compound  system  functional  remark  result
a-SiCN:H with 39 at.% H (modeled as Si36N22C28H54)  reaction Si-CH3 + HBr → Si-Br + CH4 of one molecule with one Si-CH3 bond, one typical bond, r = 1.86 Å, θ(Si–C–X) = 110°/110°/113°, nearest neighbors of attacked Si: 2 N and 2 C, of leaving C: 3 H and 1 Si  rev-vdW-DF2 on r2SCAN+rVV10 geometries  barely checked against measurements; the glass is a bond-switching model; probably about 0.2 eV too low, to judge by coupled cluster on molecules; the highest of 2 saddles  transition state energy E_TS (referenced to the free gas and pristine glass) 0.98 eV; barrier height from the molecule's lowest-energy configuration adjacent to the bond 1.07 eV
amorphous Si3N4 with 4.3 NH2 and 4.3 NH per nm²  reaction N-H* + HfCp(NMe2)3 → N-Hf(C5H5)(NMe2)2* + HNMe2 (HfCp(NMe2)3 = (cyclopentadienyl)tris(dimethylamido)hafnium) at a full inhibitor layer of acetic acid (bound by AcOH + NH2* → C2H3O2* + NH3; 4.3 per nm²), less one molecule per cell,, 1.16 nm² cell  HSE06-D3(BJ)//r2SCAN+rVV10  not checked against measurements; its edge-sharing tetrahedra may be unusually reactive; one patch of a glass that a learned potential made; the slab has a lower form  transition-state energy referenced to the reactants at infinite separation 0.58 eV; reaction barrier from the adsorbed state 1.50 eV; transition-state energy difference between the inhibited and uninhibited surfaces (inhibited − uninhibited, each at its best site) 1.18 eV; energy of the adsorbed products relative to the separated reactants -0.05 eV; reaction energy from the separated reactants to the separated products -0.97 eV
bare W(110) slab  reaction AlEt3 → AlEt2* + Et* (AlEt3 = triethylaluminium) at a full inhibitor layer of (dimethylamino)trimethylsilane (bound by SiMe3(NMe2) → SiC5H14N* + ½ H2; 2.0 per nm²), supercell area of 1.48 nm²  r2SCAN+rVV10  not checked against measurements; the top may be a constrained point on the way into the layer  transition-state energy referenced to the reactants at infinite separation -0.11 eV; transition-state energy difference between the inhibited and uninhibited surfaces (inhibited − uninhibited, each at its best site) 2.60 eV
bare Ru(0001) slab  reaction Ru(EtCp)2 → C14H17Ru* + H* (by C-H scission; Ru(EtCp)2 = bis(ethylcyclopentadienyl)ruthenium) at a full inhibitor layer of acetylacetone (enol) (bound by Hacac → C5H7O2* + ½ H2; 2.5 per nm²), less one molecule per cell,, supercell area of 1.57 nm²  rev-vdW-DF2//r2SCAN+rVV10  not checked against measurements  transition-state energy referenced to the reactants at infinite separation -0.08 eV; reaction barrier from the adsorbed state 0.85 eV; transition-state energy difference between the inhibited and uninhibited surfaces (inhibited − uninhibited, each at its best site) 1.76 eV; energy of the adsorbed products relative to the separated reactants -0.72 eV
methylated amorphous SiO2 (a model of SiOCH), with 2.8 Si-CH3 and 1.4 OH per nm²  reaction [C2H3O2]* + Ru(EtCp)2 → EtCp* + [C2H3O2]Ru(EtCp) (Ru(EtCp)2 = bis(ethylcyclopentadienyl)ruthenium) at a full inhibitor layer of acetic acid (bound by AcOH + OH* → C2H3O2* + H2O; 0.7 per nm²), 1.45 nm² cell  HSE06-D3(BJ)//r2SCAN+rVV10  not checked against measurements; a higher saddle may lie on the way; from a constrained structure, not a true saddle; one patch of a glass that a learned potential made; the slab may have a lower form  transition-state energy referenced to the reactants at infinite separation 2.52 eV; reaction barrier from the adsorbed state 3.32 eV
amorphous HfO2 with 6.7 OH per nm²  reaction O-[C6H11]* + HfCp(NMe2)3 → O-Hf(C5H5)(NMe2)2* + [C6H11]NMe2 (HfCp(NMe2)3 = (cyclopentadienyl)tris(dimethylamido)hafnium) at a full inhibitor layer of 3-hexyne (bound by hexyne + H* → C6H11*; 2.5 per nm²), less one molecule per cell,, 1.19 nm² cell  optB88-vdW//r2SCAN+rVV10  not checked against measurements; an unconfirmed saddle; one patch of a glass that a learned potential made  transition-state energy referenced to the reactants at infinite separation 0.20 eV; reaction barrier from the adsorbed state 1.60 eV
a-SiCN:H with 21 at.% H (modeled as Si46N32C26H28)  reaction Si-H + H2O → Si-OH + H2 of one molecule with one Si-H bond, one site selected as typical, initial bond length 1.46 Å, attacked Si linked to 1 H and 3 N, leaving-group H to 1 Si  PBE0-D3(BJ) on r2SCAN+rVV10 geometries  barely checked against measurements; the glass is a bond-switching model; this glass's gap and easiest reactions may be those of defects; probably about 0.2 eV too low, to judge by coupled cluster on molecules  transition state energy E_TS (referenced to the free gas and pristine glass) 1.79 eV
bare Cu(111) slab  reaction Ru(tmm)(CO)3 → Ru(tmm)(CO)2* + CO* (Ru(tmm)(CO)3 = tricarbonyl(trimethylenemethane)ruthenium) at a full inhibitor layer of aniline (bound by aniline → C6H6N* + ½ H2; 5.4 per nm²), less one molecule per cell,, supercell area of 1.48 nm²  optB88-vdW//r2SCAN+rVV10  not checked against measurements; a surface atom is drawn up, over an unknown barrier; from a constrained structure, not a true saddle  transition-state energy referenced to the reactants at infinite separation 2.42 eV; reaction barrier from the adsorbed state 3.06 eV; transition-state energy difference between the inhibited and uninhibited surfaces (inhibited − uninhibited, each at its best site) 2.46 eV
TiN(111) covered by a complete O layer continuing the N sublattice, with H on one third of the O atoms  reaction O-H* + MoO2Cl2 → O-MoOCl2(OH)*, supercell area of 0.93 nm²  r2SCAN+rVV10  this method missed its lab check on barriers  transition-state energy referenced to the reactants at infinite separation -1.23 eV
a-Al2O3 (7.2 OH/nm²)  reaction [C2H3O2]* + Mo(cht)(CO)3 → [C2H3O2]Mo(cht)(CO)2* + CO (Mo(cht)(CO)3 = tricarbonyl(cycloheptatriene)molybdenum) at a full inhibitor layer of acetic acid (bound by AcOH + OH* → C2H3O2* + H2O; 5.4 per nm²), less one molecule per cell,, supercell area of 1.11 nm²  rev-vdW-DF2//r2SCAN+rVV10  not checked against measurements; from a constrained structure, not a true saddle; one patch of a glass that a learned potential made; the reference layer relaxed to a lower form; the slab has a lower form  transition-state energy referenced to the reactants at infinite separation 1.03 eV; reaction barrier from the adsorbed state 1.77 eV
methyl-terminated OSG (SiCOH) with Me/Si = 1.0 (Si22C22O33H66 cell)  reaction Si-CH3 + HCl → Si-Cl + CH4 of one molecule with one Si-CH3 bond, one typical bond, r = 1.84 Å, θ(Si–C–X) = 109°/112°/112°, nearest neighbors of attacked Si: 3 O and 1 C, of leaving C: 3 H and 1 Si  PBE0-D3(BJ) on r2SCAN+rVV10 geometries  barely checked against measurements; the glass is a bond-switching model; probably about 0.2 eV too low, to judge by coupled cluster on molecules  transition state energy E_TS (referenced to the free gas and pristine glass) 1.71 eV; barrier height from the molecule's lowest-energy configuration adjacent to the bond 2.20 eV
a-Ta2O5 (4.7 OH/nm²)  reaction [C2H3O2]* + MoO2Cl2 → Cl* + [C2H3O2]MoO2Cl* at a full inhibitor layer of acetic acid (bound by AcOH + OH* → C2H3O2* + H2O; 3.9 per nm²), supercell area of 1.27 nm²  rev-vdW-DF2//r2SCAN+rVV10  not checked against measurements; a lower path may exist; one patch of a glass that a learned potential made; the reference layer relaxed to a lower form; the slab has a lower form; the top may be a constrained point on the way into the layer  transition-state energy referenced to the reactants at infinite separation -0.41 eV
bare Mo(110) slab  reaction [C4H10N]* + MoO2Cl2 → Cl* + [C4H10N]MoO2Cl* at a full inhibitor layer of butylamine (bound by BuNH2 → C4H10N* + ½ H2; 5.9 per nm²), less one molecule per cell,, supercell area of 1.54 nm²  optB88-vdW//r2SCAN+rVV10  not checked against measurements; the top may be a constrained point on the way into the layer  transition-state energy referenced to the reactants at infinite separation 0.00 eV